{"compound": "NbTi5C3N3", "space_group": "P4mm", "method": "PET-MAD-S 1.6 (machine-learned potential)", "frequency of the lowest Γ-point optical mode (negative values denote imaginary frequencies) [cm⁻¹]": 115.6}
{"compound": "Hg2Zn2S3Se", "space_group": "R3m", "method": "PBEsol", "frequency of the lowest Γ-point optical mode (negative values denote imaginary frequencies) [cm⁻¹]": 22.07, "average κ_L at 300 K [W/m-K]": 1.584, "in-plane (⊥ c) lattice thermal conductivity at 300 K [W/m-K]": 1.992, "average lattice thermal conductivity of the isotopically pure crystal at 300 K [W/m-K]": 1.611}
{"compound": "TaP (tantalum phosphide)", "space_group": "I41md", "system": "+0.8% biaxial strain in the (001) plane", "method": "LDA", "frequency of the lowest Γ-point optical mode (negative values denote imaginary frequencies) [cm⁻¹]": 144.2}
{"compound": "intermetallic Ag5Sn", "space_group": "R32", "system": "+2.4% biaxial strain in the (10-10) plane", "method": "PET-OMAD-S (machine-learned potential)", "frequency of the lowest Γ-point optical mode (negative values denote imaginary frequencies) [cm⁻¹]": 64.58}
{"compound": "K2CaZn2Te4 (potassium calcium zinc telluride)", "space_group": "C2/m", "method": "r2SCAN", "frequency of the lowest Γ-point optical mode (negative values denote imaginary frequencies) [cm⁻¹]": 48.31, "mean electronic dielectric constant ε_∞": 5.430, "zero-frequency electronic refractive index (directional average)": 2.330}
{"compound": "antiperovskite Mn3CuN", "space_group": "Pm-3m", "method": "PBEsol", "remark": "not the ground state", "frequency of the lowest Γ-point optical mode (negative values denote imaginary frequencies) [cm⁻¹]": 139.8}
{"compound": "Zr4Si2CN", "space_group": "P-3m1", "method": "r2SCAN", "frequency of the lowest Γ-point optical mode (negative values denote imaginary frequencies) [cm⁻¹]": 86.10}
{"compound": "intermetallic RhCo4", "space_group": "R-3m", "method": "PET-OMat-S (machine-learned potential)", "frequency of the lowest Γ-point optical mode (negative values denote imaginary frequencies) [cm⁻¹]": 81.43}
{"compound": "RbRaF6 (rubidium radium fluoride)", "space_group": "Pm-3", "system": "+2% uniaxial strain along [001]", "method": "r2SCAN", "frequency of the lowest Γ-point optical mode (negative values denote imaginary frequencies) [cm⁻¹]": 69.68}
{"compound": "La3AlS6 (lanthanum aluminum sulfide)", "space_group": "P3m1", "method": "PBEsol", "frequency of the lowest Γ-point optical mode (negative values denote imaginary frequencies) [cm⁻¹]": -52.69}
{"compound": "ZnTiN2 (zinc titanium nitride)", "space_group": "I-42d", "method": "PET-OMat-S (machine-learned potential)", "frequency of the lowest Γ-point optical mode (negative values denote imaginary frequencies) [cm⁻¹]": 149.2, "average κ_L at 300 K [W/m-K]": 22.56, "in-plane (⊥ c) lattice thermal conductivity at 300 K [W/m-K]": 22.15, "c-axis phonon thermal conductivity κ_ph at T = 300 K [W/m-K]": 23.37, "average lattice thermal conductivity of the isotopically pure crystal at 300 K [W/m-K]": 23.29}
{"compound": "AlFeB2O6", "space_group": "R-3", "method": "HISS", "remark": "not the ground state", "frequency of the lowest Γ-point optical mode (negative values denote imaginary frequencies) [cm⁻¹]": 261.9}
{"compound": "Ta3NbV2N6 (tantalum niobium vanadium nitride)", "space_group": "P-6", "method": "PBEsol", "frequency of the lowest Γ-point optical mode (negative values denote imaginary frequencies) [cm⁻¹]": 157.9, "phonon contribution to the basal-plane electrical resistivity at 300 K [μΩ cm]": 18.18, "300 K lattice-scattering resistivity along c [μΩ cm]": 20.37, "dimensionless electron–phonon coupling λ_el-ph": 0.143, "mean free path of electrons at 300 K [nm]": 18.80}
{"compound": "Ir4Cu3", "space_group": "R3", "method": "r2SCAN", "frequency of the lowest Γ-point optical mode (negative values denote imaginary frequencies) [cm⁻¹]": 99.92}
{"compound": "In3AlS6 (indium aluminum sulfide)", "space_group": "Cm", "system": "at 2 GPa", "method": "HSE06+D3", "frequency of the lowest Γ-point optical mode (negative values denote imaginary frequencies) [cm⁻¹]": -46.07}
{"compound": "Lu3AuO6", "space_group": "P-1", "method": "SevenNet-l3i5 (machine-learned potential)", "frequency of the lowest Γ-point optical mode (negative values denote imaginary frequencies) [cm⁻¹]": 84.69}
{"compound": "PF5", "space_group": "P63/mmc", "system": "at 1.5 GPa", "method": "rVV10", "frequency of the lowest Γ-point optical mode (negative values denote imaginary frequencies) [cm⁻¹]": 42.08}
{"compound": "HgCd2SSe2", "space_group": "P3m1", "method": "r2SCAN", "frequency of the lowest Γ-point optical mode (negative values denote imaginary frequencies) [cm⁻¹]": 22.12}
{"compound": "intermetallic Ba4Tl3InBi4", "space_group": "Cm", "method": "r2SCAN", "frequency of the lowest Γ-point optical mode (negative values denote imaginary frequencies) [cm⁻¹]": 33.56}
{"compound": "intermetallic HfTiAu2", "space_group": "P4mm", "system": "-2.25% biaxial strain in the (001) plane", "method": "optPBE-vdW", "frequency of the lowest Γ-point optical mode (negative values denote imaginary frequencies) [cm⁻¹]": 94.93}
{"compound": "AgCd2GaTe4 (silver cadmium gallium telluride)", "space_group": "I-42m", "system": "+1% biaxial strain in the (001) plane", "method": "r2SCAN", "frequency of the lowest Γ-point optical mode (negative values denote imaginary frequencies) [cm⁻¹]": 32.62}
{"compound": "HgGaBr4", "space_group": "P-1", "system": "at 1.5 GPa", "method": "r2SCAN+D3(BJ)", "frequency of the lowest Γ-point optical mode (negative values denote imaginary frequencies) [cm⁻¹]": 24.34}
{"compound": "tetragonal YC2", "space_group": "I4/mmm", "system": "-1% uniaxial strain along [110]", "method": "N12", "frequency of the lowest Γ-point optical mode (negative values denote imaginary frequencies) [cm⁻¹]": 329.1}
{"compound": "AgCuHgGeSe4", "space_group": "I-4", "method": "PET-MAD-S 1.6+D3(BJ) (machine-learned potential)", "frequency of the lowest Γ-point optical mode (negative values denote imaginary frequencies) [cm⁻¹]": 19.34}